FeCdF4 [P4/mmm]; MACE-MPA-0 (machine-learned potential); ω_max(Γ) of the simulation cell 431.0 cm^-1